With ωB97M-V without VV10//ωB97X-D3(BJ), we obtain for gaseous Ru(NMe2)3 (name: tris(dimethylamido)ruthenium) (remark: not checked against measurements) a mean electronic polarisability at zero frequency of 23.3 Å^3.

Calculations on Ni_Si in 4H-SiC (4H polytype, charge -1, spin 3/2, on the hexagonal site of Si, about C3v symmetry, nucleus: C with 4 Si at 1.88 to 1.90 Å, 4.77 Å from the atom with the most spin, mean of 3 alike) with HSE06 yield an isotropic HFCC for ¹³C of 2.44 MHz, a dipolar part of the ¹³C hyperfine interaction, (A∥ − A_iso)/2 of 0.49 MHz, an integrated spin magnetization in the atom's Voronoi volume of 0.011 electrons, an integrated s spin density inside the atomic PAW sphere of 0.001 electrons and an atomic p spin population ρ_p (PAW sphere) of 0.005 electrons.

With r2SCAN, we obtain for a nearest-neighbor Si_Hf–Sn_Hf pair in monoclinic HfO2 (P21/c) (charge 0, C1 symmetry, local vibrational mode: the 2nd highest of 3) (remark: its lab check passed, but had no case like this; may lie within the host's longitudinal optical band) an ω_harm of 859 cm^-1 and a wavenumber ν̃ in the harmonic approximation (Si-30 replacing Si-28 on the defect's Si site) of 853 cm^-1.

Calculations on the etch step (*N)2(*NH)Si(NH2) + HF(g) + HF(g) → (*N)2SiF(NH2)···*NH2 + HF(g) (HF adding across the Si-N back bond (to *NH), with a second HF as the proton's relay) on amorphous Si3N4 functionalized with NH2 (4.3/nm²) and NH (4.3/nm²) (at the Si that starts bonded to N at 1.71, N at 1.71, N at 1.81 and N at 1.85 Å, 1.16 nm² cell) with r2SCAN+rVV10 (remark: one patch of a glass that a learned potential made; one site of one small amorphous model; the surface is metastable, as it has a lower form) yield a vacuum-aligned HOMO level of the starting slab of -4.52 eV and an E_LUMO (slab, before reaction, vs. vacuum) of -0.78 eV.

Calculations on NiAs-type IrSb (r2SCAN lattice parameters and atomic positions) with r2SCAN + spin-orbit coupling (remark: the lattice has imaginary phonons at 295 K in one or more functionals) yield an average Fermi velocity of 8.31 ×10⁵ m/s.

With HSE06 ΔSCF on r2SCAN geometries, we obtain for an O atom (neighbours In at 2.04 Å (which has 4 O), In at 2.13 Å (5 O), In at 2.16 Å (6 O)) in amorphous InGaZnO4 of low density (5.53 g/cm³) (defect-free, quenched sample 7) (remark: not checked against measurements; a learned potential made the glass) a ΔBE(O 1s) relative to the O mean in the defect-free film of -0.30 eV.

Calculations on O⁻ production by DEA to gas-phase CoOF2 with CoF2 as the neutral fragment with CCSD(T)//ωB97X-D3(BJ) (remark: not checked against measurements; some of this molecule's thresholds have a large triples correction) yield a thermodynamic threshold energy at 0 K of 0.65 eV.

With LC-ωPBE-D3(BJ)/SMD//B3LYP-D4, we obtain for acidic Ga–P hydrolysis (cluster: Ga(OH)2(H2O)-PH2, model for: GaP, etchant: aq. H3O⁺) (2 extra explicit H2O, [etchant] = 1 M, hydrolysis pathway) (remark: this method missed its lab check; a structure keeps a stray imaginary mode; includes the metal's uptake of water; the metal may hold too few waters) a G_INT − ΣG(isolated reactants) at 25 °C for the intact-bond intermediate with nothing new on the metal apart from water of -19.2 kJ/mol.

With CCSD(T)//ωB97X-D3(BJ), we obtain for the gas-phase dissociation MeNO2 → NO2 + CH3 (parent molecule: nitromethane) (remark: not checked against measurements) a ΔE_diss(0 K) of 2.54 eV.

With scalar-relativistic Hartree-Fock, we obtain for a single gas-phase pair of neutral Be and Mo atoms (lowest state found, referenced to the free atoms) (remark: not checked against measurements) an interatomic potential at 0.1 Å of 11422.9 eV, an interatomic potential at 0.125 Å of 7869.2 eV, an interatomic potential at 0.15 Å of 5688.2 eV, an interatomic potential at 0.2 Å of 3324.6 eV, an interatomic potential at 0.25 Å of 2164.1 eV and an interatomic potential at 0.3 Å of 1478.8 eV.

Calculations on the etch step (*Ge)2(*GeCl)GeCl + HF(g) → (*Ge)2(*GeCl)GeF + HCl(g) (HF replacing Cl) on (2×1)-reconstructed Ge(100) surface with each dimer atom capped by a single Cl (1.28 nm² surface cell) with transition-state theory on HSE06-D3(BJ)//r2SCAN+rVV10 with a ωB97M-V cluster correction (remark: r2SCAN+rVV10 missed its lab check on barriers) yield a log10 of the reaction rate per free site in s⁻¹ from the gas phase at 1 Torr and 25 °C of -11.4, a log10 of the reaction rate per free site in s⁻¹ from the gas phase at 1 Torr and 250 °C of -5.3, a log10 of the reaction rate per free site in s⁻¹ from the gas phase at 1 Torr and 600 °C of -2.0, a log10(k/s⁻¹) for barrier crossing from the adsorbed state at 25 °C of -5.2 and a log10(k/s⁻¹) for barrier crossing from the adsorbed state at 250 °C of 2.5.

With rev-vdW-DF2, we obtain for H atom transfer from adsorbed CH3CHCH2 to the Si-terminated Mo3Si(110) surface, leaving CH3CHCH* a C-H bond length in the transition state (breaking bond) of 1.42 Å, a magnitude of the TS imaginary frequency with the slab atoms held fixed of 743 cm^-1, a q_Bader(ads) at the TS of -0.97 e and a ZPE correction to E_a,fwd of -0.13 eV.

With r2SCAN-D4//ωB97X-D3(BJ), we obtain for the electron-impact fragmentation of (CF3)2C=CH2 gas into the cation CF3C(CF2)CH2⁺ and the atomic anion F⁻ (parent molecule: hexafluoroisobutene) (remark: not checked against measurements) a thermodynamic threshold energy at 0 K of 9.57 eV.

Calculations on the aqueous oxidation of the Ge-Si bond of GeH-Si at a corner of a ten-atom cage cut from silicon and capped with H, as on a (111) face, with Si elsewhere (a cluster model of SiGe) by H2O2 (alternative to the lowest reaction path found, via single-step oxidation, 3 extra explicit waters, c(etchant) = 1 mol/L) with ωB97M-V/SMD//B3LYP-D4 (remark: this method missed its lab check; ωB97M-V's barriers for Ge and SiGe are far above those from measured etch rates) yield a Gibbs energy of activation at 25 °C taken as the largest increase from the reactants or any preceding minimum of 137.4 kJ/mol.

With LAK on r2SCAN geometries, we obtain for an O atom (bonded to 1 In, 1 Ga and 2 Zn at 1.90 to 2.15 Å) in a-InGaZnO (In:Ga:Zn = 3:1:2) (defect-free, melt-quenched sample 6) (remark: such values missed their lab check; a learned potential made the glass) a C_Q(¹⁷O) of -2.07 MHz.

Calculations on a free-standing wire, 0.66 nm across and running along [110], of NbP (I41md) (10 atoms/cell, cell formula Nb5P5) with PBEsol + non-self-consistent spin-orbit coupling on rescaled r2SCAN geometries (remark: partly reconstructed from the ideal cut) yield an electronic density of states at the Fermi energy, N(E_F) of 0.498 states/(eV atom).

With r2SCAN, we obtain for L12 Al3Lu(111) with one adsorbed F atom per cell (120 Å² surface cell) a mean Al–F bond distance across the interface between added atoms and substrate of 1.81 Å and a mean Lu–F bond distance across the interface between added atoms and substrate of 2.20 Å.

With r2SCAN, we obtain for an O atom (bonded to 4 Zn at 1.93 to 2.08 Å) in a-InGaZnO (In:Ga:Zn = 1:1:4) (defect-free, melt-quenched sample 1) (remark: such values missed their lab check; a learned potential made the glass) a C_Q(¹⁷O) of -0.96 MHz and a quadrupolar asymmetry parameter η_Q of 0.68.

Calculations on F atom elimination from WFCl4 upon gas-phase electron capture to leave the WCl4⁻ anion with PBE0-D3(BJ)//ωB97X-D3(BJ) (remark: not checked against measurements) yield a thermodynamic threshold energy at 0 K of 2.10 eV.

With ωB97M-V/SMD//B3LYP-D4, we obtain for HF-mediated Ge–Si bond scission in the SiGe model cluster GeH(SiH3)(OH)-SiH3 in water (microsolvated by 3 extra waters, 1 mol/L etchant, associative route) (remark: this method missed its lab check; ωB97M-V's barriers for Ge and SiGe are far above those from measured etch rates) a Gibbs energy of activation at 25 °C taken as the largest increase from the reactants or any preceding minimum of 156.5 kJ/mol, a log10 of the per-bond transition state theory rate in s⁻¹ at 25 °C in 1 M etchant of -14.6 and a log10 k_Eyring (second order, per bond, k in L mol⁻¹ s⁻¹, dilute limit, 25 °C) of -14.6.

With PBEsol, we obtain for Pca2₁ ZrO2 with Y on 12.5% and Mo on 6.25% of the cation sites (zero external stress, one Zr26Y4Mo2O64 SQS supercell, one domain, index 1 for the long axis and 3 for the polar axis, pointing along P relative to fluorite) (remark: not checked against measurements) an elastic stiffness C11 of 298 GPa, an elastic stiffness C22 of 332 GPa, an elastic stiffness C33 of 335 GPa, an elastic stiffness C23 of 112 GPa, an elastic stiffness C13 of 93 GPa and an elastic stiffness C12 of 115 GPa.

Calculations on an In atom (bonded to 3 C, and to Al and 2 Ru of the surface) of intact adsorbed InMe3 on clean (110) surface of RuAl (at a coverage of 1.00/nm²) with PBEsol ΔSCF on r2SCAN+rVV10 geometries (remark: its lab check passed, but had no case like this; its calibration, in a metal, may not carry over; at best metastable, as a reacted form is lower) yield an In 3d5/2 core-electron binding energy (CEBE) from E_F on a scale anchored to one measured line of 443.65 eV.

With a collision-limit estimate on r2SCAN-D4//PBE0-D3(BJ), we obtain for the gas-phase reaction MoI2 → MoI + I (remark: not checked against measurements) an upper-limit estimate of log10(k_∞ / s⁻¹) at T = 200 °C of -12.3, an upper-limit estimate of log10(k_∞ / s⁻¹) at T = 300 °C of -7.4 and an upper-limit estimate of log10(k_∞ / s⁻¹) at T = 400 °C of -4.0.

With HSE06, we obtain for Hf_Zr in Pb2ZrTiO6 (R3m) (each chemical potential set to the energy per atom of the pure element) (remark: a hybrid suits this metal reservoir poorly; not checked against measurements) an E_form (E_F at midgap) of -0.14 eV, a most stable charge state with the Fermi level at midgap of 0.00 e and a formation energy (charge 0, Fermi level at VBM) of -0.14 eV.

With HSE06-D3(BJ) on r2SCAN+rVV10 geometries, we obtain for a parallel two-layer stack of SnSe2 on ZrSe2 during interlayer slip from the AbC AbC state to the AbC BcA state (sites labeled bottom to top, uppercase for anions and lowercase for cations, strained to the same lattice parameter) (remark: not checked against measurements) a change in the electrostatic potential jump, upper minus lower vacuum of -43.7 mV and a switchable 2D polarisation (half the magnitude of the change in vertical dipole per unit area) of 0.193 pC/m.

With CCSD(T)//ωB97X-D3(BJ), we obtain for the gas-phase oxidative addition Ir(MeCp) + HI → IrH(MeCp)I (remark: the same calculation in ωB97M-V missed its lab check on transition metals' reaction enthalpies; strong spin-orbit coupling is left out) a ΔH_r(T = 298 K) of -403.6 kJ/mol.

Calculations on a shorted capacitor of polar (Pca21) Hf0.5Zr0.5O2 (111) between Ru(0001) electrodes (6 cation planes thick, ordered alloy, hcp Ru strained to fit the film, abrupt single-domain model, polarization counted from cubic fluorite, with Si in place of all the outermost cations at its top interface, polarized toward the top interface) with r2SCAN+rVV10 (remark: not checked against measurements; the film became distorted at an interface) yield a P_z(mid-film structure) − P_z(cubic fluorite) at zero field of 38.2 μC cm⁻², a displacement field D in the middle of the film of 39.7 μC cm⁻², an out-of-plane strain at the film center relative to bulk with the same in-plane lattice parameters of -0.1 % and a mean out-of-plane polar shift between the cation and anion sublattices in the bulk of 0.17 Å.

Calculations on diffusion of the Ni self-interstitial along the coincidence interface of Si-terminated NiSi2(111) with Si-terminated 3C-SiC(111) (coincidence-site match of 9:13 surface cells, θ = 13.9°, SiC strain 2.9%, 2.9%) with r2SCAN (remark: this method missed its lab check; an idealized interface; the defect's lowest form includes an antisite, and might come apart) yield a diffusion barrier along [-101] of 2.22 eV and a diffusion barrier along [1-21] of 2.22 eV.

Calculations on an O atom (bonded to 3 In; 3.13 Å from the defect) at an O vacancy (charge 0; the missing O was bonded to 4 In; nearest metals In at 2.0 Å, In at 2.0 Å, In at 2.4 Å, In at 2.7 Å and In at 4.0 Å) in amorphous In2O3 with r2SCAN (remark: not checked against measurements; a learned potential made the glass; it may ionize in a larger cell; with the core hole its sign may differ) yield an initial-state contribution to the O 1s binding energy shift from the average over O atoms in the defect-free film of -0.21 eV and a defect-induced initial-state shift in the O 1s binding energy of the same atom of -0.01 eV.

Calculations on one N atom replacing one O atom in amorphous In-Ga-Zn oxide (In:Ga:Zn atomic ratio 1:1:2) (nearest neighbors of the original O atom: Zn (1.98 Å), In (2.11 Å), Zn (2.13 Å), In (2.21 Å)) with r2SCAN (remark: a learned potential made the glass; not checked against measurements, and a related check on crystals missed; a single hole may be bound too weakly; one site in one model) yield an effective two-electron correlation energy (U_eff) of -0.07 eV.

With rev-vdW-DF2, we obtain for *TaF5 + *AlCl2 → *TaF4 + *AlCl2F on Al-terminated Al3Ta(110) (remark: this method puts whole depositions too far uphill) a reaction energy at infinite separation of the adsorbed species of -0.85 eV.

Calculations on Al- and F-doped o-ZrO2 (Pca2₁), Al on 12.5% of cation sites and F on 6.25% of anion sites (zero stress, one Zr28Al4O60F4 SQS supercell, best unconstrained minimum-energy path found for switching 32 f.u.) with HSE06 on r2SCAN+rVV10 geometries (remark: not checked against measurements; the polar phase is strongly distorted; a more distorted form of the stress-free polar phase is lower) yield an activation barrier for ferroelectric switching of 28.7 meV per formula unit.